Calculations on initially bare Ir(100), after adsorbing 0.9 Br per nm² (1.18 nm² cell) with r2SCAN+rVV10 (remark: from a provisional projection) yield an ICOHP_avg,before of retained Ir–Ir back bonds for surface Ir that ends up bonded to 1 added Br of -1.62 eV and a ⟨ICOHP⟩ of intact Ir–Ir backbonds, after modification, surface Ir with 1 added Br of -1.52 eV.